Simulation summary

compound; system; functional; remark; Gibbs free energy increase at 25 °C between the two points that define the ωB97M-V barrier [kJ mol⁻¹]
the aqueous cleavage of the Si-Ge bond of Si(GeH3)(OH)2-GeH3 (a cluster model of SiGe) by water; 1 further explicit water, in pure water, direct path with no adduct; B3LYP-D4/C-PCM; "this method missed its lab check; ωB97M-V's barriers for Ge and SiGe are far above those from measured etch rates"; 100.9
aqueous Ge(OH)-OGeOH + HF + H₃O⁺ reaction (Ge–O cleavage, GeO cluster model); 3 more waters included explicitly, 1 mol dm⁻³ etchant with its components already associated, proceeds associatively; B3LYP-D4/C-PCM; this method missed its lab check; 26.5
the aqueous cleavage of the In-O bond of In(OH)2(H2O)-OIn(OH)2(H2O) (a cluster model of In2O3) by HF2⁻ with NH4⁺; 3 further explicit waters, etchant at 1 mol/L, its parts already together, a path on which the metal first binds the new group; B3LYP-D4/C-PCM; "this method missed its lab check; the metal has fewer neighbors than in many solids, so may react far more easily than its film; the metal may hold too few waters; ωB97M-V's barriers on metals are below measured ones; forms with a further bridge, which can be much lower, were left out"; 45.9
aqueous oxidation of the Ge-H bond of Ge(GeH3)3-H (a cluster model of germanium) by peracetic acid with HF; 3 additional explicit water molecules, 1 M preassociated etchant, single-step oxidation; B3LYP-D4/C-PCM; "this method missed its lab check; B3LYP-D4 and ωB97M-V disagree, so the saddle may be misplaced; ωB97M-V's barriers for Ge and SiGe are far above those from measured etch rates"; 80.4
aqueous-phase Br₂ oxidation of the Si(SiH₃)(OH)₂-SiH₃ cluster model of Si at its Si-Si bond; concerted oxidation with 3 additional explicit waters, etchant concentration 1 mol L⁻¹; B3LYP-D4/C-PCM; this method missed its lab check; 49.5
the aqueous cleavage of the Si-C bond of SiF3-CH2OH (a cluster model of a low-k film, as made or after a plasma) by water; 3 further explicit waters, in pure water, associative path; B3LYP-D4/C-PCM; this method missed its lab check; 138.6
the aqueous oxidation of the Si-H bond of Si(SiH3)2(OH)-H (a cluster model of silicon) by H2O2 with NH3; 3 further explicit waters, etchant at 1 mol/L, its parts already together, multistep oxidation; B3LYP-D4/C-PCM; this method missed its lab check; 87.0
GeH₂(SiH₃)-H cluster modelling SiGe, with its Ge-H bond oxidized by H₂O₂ + F⁻ in aqueous solution; 3 additional explicit water molecules, 1 M preassociated etchant, single-step oxidation; B3LYP-D4/C-PCM; "this method missed its lab check; B3LYP-D4 and ωB97M-V disagree, so the saddle may be misplaced; ωB97M-V's barriers for Ge and SiGe are far above those from measured etch rates"; 121.5
reaction of the HF₂⁻ anion with Ge(SiH₃)(OH)₂–SiH₃ (model compound for SiGe) that cleaves the Ge–Si linkage in water; extra explicit waters: 6, etchant: 1 M, mechanism: associative; B3LYP-D4/C-PCM; "this method missed its lab check; ωB97M-V's barriers for Ge and SiGe are far above those from measured etch rates"; 145.0
the aqueous cleavage of the Al-N bond of Al(OH)2(H2O)-NH2 (a cluster model of AlN) by HCl; 3 further explicit waters, etchant at 1 mol/L, its parts already together, a path on which the metal first binds the new group; B3LYP-D4/C-PCM; "this method missed its lab check; the metal has fewer neighbors than in many solids, so may react far more easily than its film; the metal may hold too few waters; ωB97M-V's barriers on metals are below measured ones"; 42.2
aqueous cleavage of the Ge-Ge bond of GeH(GeH₃)(OH)-GeH₃ (a cluster model of germanium) by HF with H₃O⁺; 3 more waters included explicitly, 1 mol dm⁻³ etchant with its components already associated, proceeds associatively; B3LYP-D4/C-PCM; "this method missed its lab check; ωB97M-V's barriers for Ge and SiGe are far above those from measured etch rates"; 149.8
aqueous cleavage of the B-O bond of B(OH)F-OSi(OH)₃ (a cluster model of borosilicate glass) by OH⁻ with N(CH₃)₄⁺; 3 more waters included explicitly, 1 mol dm⁻³ etchant with its components already associated, proceeds associatively; B3LYP-D4/C-PCM; this method missed its lab check; 62.2
the aqueous oxidation of the Si-Ge bond of SiH2-Ge on an edge of a ten-atom cage cut from silicon and capped with H, as on a (100) face, with Si elsewhere (a cluster model of SiGe) by HO2⁻; 3 further explicit waters, etchant at 1 mol/L, multistep oxidation; B3LYP-D4/C-PCM; "this method missed its lab check; ωB97M-V's barriers for Ge and SiGe are far above those from measured etch rates"; 48.5
attack of HF(aq) that breaks the Si–N bond of Si(OH)₃-NHSi(NH₂)₃ (a cluster representing silicon nitride); extra explicit waters: 3, etchant: 1 M, mechanism: associative; B3LYP-D4/C-PCM; "this method missed its lab check; ωB97M-V's Si-N barriers are far below those from measured etch rates"; 63.5
Si–H bond scission by NH₂O⁻(aq) in the SiGe model cluster SiH(GeH₃)₂–H; extra explicit waters: 3, etchant: 1 M, mechanism: associative; B3LYP-D4/C-PCM; this method missed its lab check; 83.8
H₂O₂-driven Ge–Si bond oxidation involving H₃O⁺ in aqueous medium for a cluster mimicking SiGe (GeH₂(SiH₃)-SiH₃); 3 additional explicit water molecules, 1 M preassociated etchant, single-step oxidation; B3LYP-D4/C-PCM; "this method missed its lab check; ωB97M-V's barriers for Ge and SiGe are far above those from measured etch rates"; 125.8
the aqueous oxidation of the Si-Si bond of SiH2(SiH3)-SiH3 (a cluster model of silicon) by H2O2; 1 further explicit water, etchant at 1 mol/L, multistep oxidation; B3LYP-D4/C-PCM; this method missed its lab check; 145.7
rupture of the Si–N linkage upon OH⁻ attack on Si(NH₂)₂(OH)–NHSiH₃ (a molecular model of silicon nitride) in aqueous media; extra explicit waters: 6, etchant: 1 M, mechanism: associative; B3LYP-D4/C-PCM; "this method missed its lab check; ωB97M-V's Si-N barriers are far below those from measured etch rates"; 64.5
Si–Si bond scission by OH⁻ in water for the silicon model cluster SiH(SiH₃)₂–SiH₃; extra explicit waters: 2, etchant: 1 M, mechanism: associative; B3LYP-D4/C-PCM; this method missed its lab check; 69.5
cleavage of Si-O in Si(OH)₃-OC(O)CH₃ (cluster model for deposited SiO₂) by HF, in water; extra explicit waters: 3, etchant: 1 M, mechanism: associative; B3LYP-D4/C-PCM; this method missed its lab check; 41.1
Si–O bond cleavage in Si(OH)₃-OTi(OH)₃ (titanium silicate cluster model) by HF with H₃O⁺ in aqueous solution; 3 more waters included explicitly, 1 mol dm⁻³ etchant with its components already associated, proceeds associatively; B3LYP-D4/C-PCM; "this method missed its lab check; the metal has fewer neighbors than in many solids, so may react far more easily than its film; the metal may hold too few waters; forms with a further bridge, which can be much lower, were left out"; 42.4
HF attack on a SiF₃-OSi(OH)₃ cluster representing SiO₂ with Si–O bond rupture in aqueous medium; extra explicit waters: 6, etchant: 1 M, mechanism: associative; B3LYP-D4/C-PCM; this method missed its lab check; 18.1
H₂O₂-mediated Ti–O bond scission in the TiO₂ model cluster Ti(OH)₂F-OTi(OH)₃ in water without cleavage of the etchant's O–O bond; 3 additional explicit water molecules, 1 M etchant, pathway in which the metal first binds the incoming group; B3LYP-D4/C-PCM; "this method missed its lab check; the metal has fewer neighbors than in many solids, so may react far more easily than its film; the metal may hold too few waters; ωB97M-V's barriers on metals are below measured ones; forms with a further bridge, which can be much lower, were left out"; 27.5
the aqueous cleavage of the Si-H bond of SiH(SiH3)2-H (a cluster model of silicon) by F⁻; 6 further explicit waters, etchant at 1 mol/L, associative path; B3LYP-D4/C-PCM; this method missed its lab check; 118.8